Calculated properties

At the DFT (PBEsol) level, Rh3Pb in Fmmm (remark: doubtful: it relaxed to a cell whose proportions differ from the given one's by over 8%) shows an atomic volume of 15.5 Å^3/atom.

According to r2SCAN+D3(BJ)-ATM, the (0 1 0) facet of Ca2AlSi in Amm2 (15.5 Å thin film) has a surface formation energy of 1.09 J m⁻².

At the DFT (r2SCAN) level, neutral gold on the indium site (site 1 of 2) in Au15AgIn4 in P4/mmm (periodic cell with 40 atoms) shows a mean outward displacement of first-shell atoms from the defect site of -0.009 angstrom and a largest displacement of a host atom of 0.033 angstrom.

According to hybrid DFT (HSE06), Cl substituting for N in CuPN2 in I-42d (1 in 16) has a theoretical maximum gap around the Fermi energy of 1.914 eV and a theoretical energy separation between the highest filled and lowest empty states of 1.914 eV.